Computed values

compound	symmetry	theory	remark	result
hexagonal NaBaPdH3 (sodium barium palladium hydride)	P6_3/mmc	DFT (r2SCAN)	-	percentage change in lattice constant a for a volume change of 1% 0.33; linear strain along c (%) per 1% increase in volume 0.34
Cr2TiTe4	C2/m	r2SCAN+rVV10	-	percentage change in lattice constant a for a volume change of 1% 0.41; axial strain εb (%) at a volume strain of 1% 0.31; linear strain along c (%) per 1% increase in volume 0.33
CsMo3Se3	P63/m	r2SCAN+rVV10	-	percentage change in lattice constant a for a volume change of 1% 0.46; linear strain along c (%) per 1% increase in volume 0.08
hexagonal TaB2	-	DFT (r2SCAN)	-	percentage change in lattice constant a for a volume change of 1% 0.29; linear strain along c (%) per 1% increase in volume 0.41
Sr3Al2Ge2	Immm	DFT (r2SCAN)	-	percentage change in lattice constant a for a volume change of 1% 0.27; axial strain εb (%) at a volume strain of 1% 0.41; linear strain along c (%) per 1% increase in volume 0.32
orthorhombic Bi2O2S	Pnnm	DFT (r2SCAN)	-	percentage change in lattice constant a for a volume change of 1% 0.58; axial strain εb (%) at a volume strain of 1% 0.22; linear strain along c (%) per 1% increase in volume 0.20
D019 WIr3	-	DFT (r2SCAN)	-	percentage change in lattice constant a for a volume change of 1% 0.35; linear strain along c (%) per 1% increase in volume 0.30
low-temperature monoclinic BiPO4	-	DFT (r2SCAN)	-	percentage change in lattice constant a for a volume change of 1% 0.25; axial strain εb (%) at a volume strain of 1% 0.34; linear strain along c (%) per 1% increase in volume 0.20
tetragonal PbS2 (lead sulfide)	I4/mcm	DFT (r2SCAN)	-	percentage change in lattice constant a for a volume change of 1% 0.30; linear strain along c (%) per 1% increase in volume 0.40
tetragonal TiGeO3	I4/m	r2SCAN+U+rVV10	-	percentage change in lattice constant a for a volume change of 1% 0.51; linear strain along c (%) per 1% increase in volume -0.01
tetragonal SrRh4Si3 (strontium rhodium silicide)	P4/mmm	DFT (r2SCAN)	-	percentage change in lattice constant a for a volume change of 1% 0.17; linear strain along c (%) per 1% increase in volume 0.67
ilmenite-type ZnTiO3	R-3	DFT (r2SCAN)	-	percentage change in lattice constant a for a volume change of 1% 0.26; linear strain along c (%) per 1% increase in volume 0.48
CoPdO2 delafossite	-	r2SCAN+U	-	percentage change in lattice constant a for a volume change of 1% 0.41; linear strain along c (%) per 1% increase in volume 0.18
hexagonal BaPt intermetallic	P6_3/mmc	DFT (r2SCAN)	-	percentage change in lattice constant a for a volume change of 1% 0.40; linear strain along c (%) per 1% increase in volume 0.20
α-FeSO4	Cmcm	r2SCAN+U	-	percentage change in lattice constant a for a volume change of 1% 0.05; axial strain εb (%) at a volume strain of 1% 0.37; linear strain along c (%) per 1% increase in volume 0.59
tetragonal PbSe2 (lead selenide)	I4/mcm	r2SCAN+rVV10	-	percentage change in lattice constant a for a volume change of 1% 0.26; linear strain along c (%) per 1% increase in volume 0.47
CaMg2Bi2	P-3m1	r2SCAN+rVV10	-	percentage change in lattice constant a for a volume change of 1% 0.31; linear strain along c (%) per 1% increase in volume 0.39
rhombohedral BaNi4O8 (barium nickel oxide)	R-3m	r2SCAN+U	-	percentage change in lattice constant a for a volume change of 1% 0.24; linear strain along c (%) per 1% increase in volume 0.52
orthorhombic BaYCuSe3 (barium yttrium copper selenide)	Cmcm	r2SCAN+rVV10	-	percentage change in lattice constant a for a volume change of 1% 0.27; axial strain εb (%) at a volume strain of 1% 0.42; linear strain along c (%) per 1% increase in volume 0.30
tetragonal Y2Mo2O7 (yttrium molybdenum oxide)	I4_1/a	r2SCAN+U	-	percentage change in lattice constant a for a volume change of 1% 0.33; linear strain along c (%) per 1% increase in volume 0.34
Ba2N	R-3m	r2SCAN+rVV10	-	percentage change in lattice constant a for a volume change of 1% 0.27; linear strain along c (%) per 1% increase in volume 0.47
rhombohedral Bi3InS6 (bismuth indium sulfide)	R3m	r2SCAN+rVV10	-	percentage change in lattice constant a for a volume change of 1% 0.12; linear strain along c (%) per 1% increase in volume 0.75
trigonal ordered Ba0.5Ca0.5Fe2O4	P-31m	r2SCAN+U	-	percentage change in lattice constant a for a volume change of 1% 0.26; linear strain along c (%) per 1% increase in volume 0.48
Cu2MgSiSeS3	Cm	DFT (r2SCAN)	-	percentage change in lattice constant a for a volume change of 1% 0.29; axial strain εb (%) at a volume strain of 1% 0.28; linear strain along c (%) per 1% increase in volume 0.38
tetragonal ordered Cu3Ta0.5Nb0.5S4	P-4m2	DFT (r2SCAN)	-	percentage change in lattice constant a for a volume change of 1% 0.33; linear strain along c (%) per 1% increase in volume 0.33
tetragonal CrNbF6 (chromium niobium fluoride)	I4/mmm	r2SCAN+U	-	percentage change in lattice constant a for a volume change of 1% 0.17; linear strain along c (%) per 1% increase in volume 0.66
Fe5Si3	P63/mcm	DFT (r2SCAN)	In frozen waves, with the same functional and other k-points, the mode nearest to the one at 12i cm⁻¹ lies at 99, so that frequency is doubtful	percentage change in lattice constant a for a volume change of 1% 0.33; linear strain along c (%) per 1% increase in volume 0.34
tetragonal Fe8Co intermetallic	I4/mmm	DFT (r2SCAN)	-	percentage change in lattice constant a for a volume change of 1% 0.37; linear strain along c (%) per 1% increase in volume 0.26
gamma-InSe	-	r2SCAN+rVV10	-	percentage change in lattice constant a for a volume change of 1% 0.18; linear strain along c (%) per 1% increase in volume 0.63
chalcopyrite CdSnAs2	-	r2SCAN+rVV10	-	percentage change in lattice constant a for a volume change of 1% 0.33; linear strain along c (%) per 1% increase in volume 0.34
delafossite CuInO2	-	DFT (r2SCAN)	-	percentage change in lattice constant a for a volume change of 1% 0.45; linear strain along c (%) per 1% increase in volume 0.10
tetragonal Sc2Au2Sn intermetallic	P4/mbm	DFT (r2SCAN)	-	percentage change in lattice constant a for a volume change of 1% 0.29; linear strain along c (%) per 1% increase in volume 0.42